Calculated properties

Ni6InSb in P4/mmm by PET-OMat-S (machine-learned potential) → frequency of the lowest Γ-point optical mode (negative values denote imaginary frequencies) 109.5 cm-1
MoFe2Ge in Ama2 by PET-OMat-S (machine-learned potential) → frequency of the lowest Γ-point optical mode (negative values denote imaginary frequencies) 106.2 cm-1
SrMgLiSi2 in P42/mmc by DFT-PBEsol → frequency of the lowest Γ-point optical mode (negative values denote imaginary frequencies) 88.30 cm-1
Mg3HgN2O in P4/mmm by DFT-HSE06 → frequency of the lowest Γ-point optical mode (negative values denote imaginary frequencies) 107.9 cm-1
Ti6RuPd in Pm-3 by DFT (LDA) → frequency of the lowest Γ-point optical mode (negative values denote imaginary frequencies) 37.63 cm-1
InAg2Sb in P4/mmm by PET-OMAD-S (machine-learned potential) → frequency of the lowest Γ-point optical mode (negative values denote imaginary frequencies) -66.90 cm-1
BaLa4Y4 in I4/mmm by PET-OMat-S (machine-learned potential) → frequency of the lowest Γ-point optical mode (negative values denote imaginary frequencies) 54.95 cm-1
Mg2CdCo4O7 in R3m by MACE-MPA-0 (machine-learned potential) → frequency of the lowest Γ-point optical mode (negative values denote imaginary frequencies) 39.51 cm-1
CaB2GeO6 in R-3 by MACE-MPA-0 (machine-learned potential) → frequency of the lowest Γ-point optical mode (negative values denote imaginary frequencies) 171.0 cm-1
TiTaCo4Ni2 in Pmm2 by DFT-PBEsol → frequency of the lowest Γ-point optical mode (negative values denote imaginary frequencies) 144.5 cm-1
TaWB in P4/mbm by DFT-r2SCAN → frequency of the lowest Γ-point optical mode (negative values denote imaginary frequencies) 92.16 cm-1
BaVAs2O8 in C2/m by CHGNet 0.3.0 (machine-learned potential) → frequency of the lowest Γ-point optical mode (negative values denote imaginary frequencies) 32.57 cm-1
Ba3ScPt4 in P4/mmm by SevenNet-0 (machine-learned potential) → frequency of the lowest Γ-point optical mode (negative values denote imaginary frequencies) 16.06 cm-1
ordered Nb1.5Ta1.5HfC4 in P2/m by DFT-r2SCAN → frequency of the lowest Γ-point optical mode (negative values denote imaginary frequencies) 90.56 cm-1
TiTa2NbS8 in P2/m by rVV10 → frequency of the lowest Γ-point optical mode (negative values denote imaginary frequencies) 29.28 cm-1
Sc2Cu9Ga in P4/mmm by MACE-MPA-0 (machine-learned potential) → frequency of the lowest Γ-point optical mode (negative values denote imaginary frequencies) 60.96 cm-1
Sr2Mg2ZnIn3Si4 in Cm by DFT-PBEsol → frequency of the lowest Γ-point optical mode (negative values denote imaginary frequencies) 55.31 cm-1
AgCu in P4/mmm by BEEF-vdW → frequency of the lowest Γ-point optical mode (negative values denote imaginary frequencies) 137.8 cm-1
KAu2P in I-42d by DFT-PBEsol → frequency of the lowest Γ-point optical mode (negative values denote imaginary frequencies) 27.45 cm-1
PbHgSe2 in I-42d by DFT (LDA) → frequency of the lowest Γ-point optical mode (negative values denote imaginary frequencies) 19.05 cm-1
NiGa4 in P3121 by SevenNet-l3i5 (machine-learned potential) → frequency of the lowest Γ-point optical mode (negative values denote imaginary frequencies) 39.27 cm-1
C5H10N2NiO8 in P-1, under an applied pressure of 4 GPa by BEEF-vdW → frequency of the lowest Γ-point optical mode (negative values denote imaginary frequencies) 49.81 cm-1
ordered In0.875Al0.125P in Amm2 by PET-MAD-S 1.6 (machine-learned potential) → frequency of the lowest Γ-point optical mode (negative values denote imaginary frequencies) 53.98 cm-1
EuAuTeF in P4/nmm by DFT-r2SCAN → frequency of the lowest Γ-point optical mode (negative values denote imaginary frequencies) -37.93 cm-1
Ta3Au3Zn3Al2Ga in P-1 by PET-OMat-S (machine-learned potential) → frequency of the lowest Γ-point optical mode (negative values denote imaginary frequencies) 49.39 cm-1
C10H2Cl2O2S2 in P21/c, at 8 GPa by PET-OMat-S+D3(BJ) (machine-learned potential) → frequency of the lowest Γ-point optical mode (negative values denote imaginary frequencies) 27.74 cm-1
MgTiAu4 in Cmmm by HSE12 → frequency of the lowest Γ-point optical mode (negative values denote imaginary frequencies) 35.01 cm-1
MgAu4P2 in P42/mnm by MACE-MPA-0 (machine-learned potential) → frequency of the lowest Γ-point optical mode (negative values denote imaginary frequencies) -34.28 cm-1
Au2SiSTe2 in I4mm by PET-OMat-S (machine-learned potential) → frequency of the lowest Γ-point optical mode (negative values denote imaginary frequencies) 29.12 cm-1
K2SrPbSi2O7 in P3 by SevenNet-0 (machine-learned potential) → frequency of the lowest Γ-point optical mode (negative values denote imaginary frequencies) -71.83 cm-1
Pb2GeBeTe4 in Cmmm by PET-OMat-S (machine-learned potential) → frequency of the lowest Γ-point optical mode (negative values denote imaginary frequencies) -247.7 cm-1
HfZr3Zn2Al6 in R3m by PET-OMat-S (machine-learned potential) → frequency of the lowest Γ-point optical mode (negative values denote imaginary frequencies) 103.7 cm-1